DFT results

Within DFT-HSE06, ZnHgSTe in R3m (on the lattice of CdHgSTe) is found to have a calculated smallest direct gap of 0.256 eV.

SnSiO₄ in P2, monoclinic was studied in DFT-r2SCAN, where its calculated smallest direct gap equals 3.361 eV.

Within GLLB-SC, Mg2CdHgTe4 in Cm is found to have a calculated smallest direct gap of 1.791 eV.

Within DFT-r2SCAN, W4S5Te3 in Pm (at 4 GPa) is found to have a calculated smallest direct gap of 0.703 eV.